Computed values

* intermetallic Ta8V3Mo (I4mm): PBEsol enthalpy of formation -0.01 eV per atom
* KIrSe2 (potassium iridium selenide) (R-3m): LDA (remark: doubtful) CBM effective mass 0.29 mₑ